KTcH₂Br₈ (P1̄); r2SCAN+rVV10; electron effective mass me* along the a direction 1.1 m0